OH/H-terminated Si0.5Ge0.5(100) (OH on Si and H on Ge of each dimer, alternating sides along the row), C atom (in C2H6In; bonded to 3 H and In; one of 2 alike) of reacted InMe3 (split into C2H6In (on Ge and O) and CH3 (on Si)), surface concentration Γ = 0.82 nm⁻² by PBEsol ΔSCF on r2SCAN+rVV10 geometries (remark: not checked against measurements; one random arrangement of the alloy; other products may be lower) -> core-level C 1s binding-energy shift (relative to C bonded to 3 H and In in gaseous InMe3) -1.47 eV
a-In-Ga-Zn-O (In:Ga:Zn = 3:1:1) containing an O_i defect, at the position where it settles into a peroxide moiety at charge 0, one O threefold coordinated by In at 2.26, 2.29 and 2.31 Å, the other twofold at 2.27 and 2.28 Å by DD-PBE0 (remark: a learned potential made the glass; not checked against measurements, and a related check on crystals missed; one site in one model) -> transition level below conduction band (0/-2) 0.51 eV, transition level above valence band (0/-2) 2.27 eV
an isolated pair of neutral Nb and In atoms, lowest electronic state found, classical scattering by the repulsive part of the potential, by centre-of-mass energy by scalar-relativistic PBE0 (remark: not checked against measurements) -> momentum-transfer cross section (at 100 eV) 5.24 Å², momentum-transfer cross section (at 300 eV) 3.27 Å², momentum-transfer cross section (at 1000 eV) 1.84 Å², momentum-transfer cross section (at 3000 eV) 0.994 Å²
monoclinic hafnium oxide (P21/c, no. 14), interstitial Cu atom (Cu_i), overall spin moment 1 μB when the defect charge is 0, 0 μB when it is -1 by DD-r2SCAN (remark: one charge is never the lowest (negative U)) -> mass-weighted displacement ΔQ between the charge states (0/-1) 2.57 amu^½ Å, largest displacement of an atom between the charge states (0/-1) 0.15 Å